{"compound": "TaSe2H", "space_group": "R3m", "system": "isolated sheet, layer number N = 1", "method": "mBEEF", "remark": "doubtful: it includes the strain energy of another functional's geometry", "E_form [eV/atom]": -0.67}
{"compound": "potassium hexafluoroiridate(IV)", "space_group": "P-3m1", "system": "neutral iridium on the potassium site, supercell size: 27 atoms", "method": "DFT-PBEsol", "mean density of states in a window of roughly ±0.4 eV centred on EF [states/eV per atom]": 0.607, "spin polarisation in the vicinity of the Fermi level [%]": -19.44, "total spin moment per cell [Bohr magnetons]": 0.997, "maximum local spin moment [Bohr magnetons]": 0.188}